Calculated properties

Ru(C6H4O2)2(OH)(H2O)²⁻ (aq), octahedral, doublet, ligand bound by 4 phenolic O; ligand, in any protonation state: catecholate; ωB97M-V/SMD//B3LYP-D4 with no outer waters; lowest Wiberg bond order from Ru to the ligand's phenolic O 0.41; highest Wiberg bond order from Ru to the ligand's phenolic O 0.44; Wiberg bond index (WBI) between Ru and the hydroxo ligand 0.59; Ru–O(water) Wiberg bond order 0.23